DFT results

With DFT (r2SCAN), we obtain for the Ba6Ga2O(10-1) surface (P2_1/c, No. 14) (terminated by Ba over Ba and Ba) a surface energy of 0.39 J/m².

Calculations on the La3Si6N11(110) surface (P4bm, No. 100) (terminated by a half layer of La over 2 N) with DFT (r2SCAN) yield a surface energy of 2.15 J/m².

With DFT (r2SCAN), we obtain for the Sc3ZnN(110) surface (Pm-3m, No. 221) (terminated by a half layer of Sc over ScZnN) a surface energy of 1.72 J/m².

With DFT (r2SCAN), we obtain for the In3(PO4)2(100) surface (I-43d, No. 220) (terminated by a half layer of O over P, 2 O, 3 In, 2 O, P, 4 O and P) a surface energy of 0.83 J/m².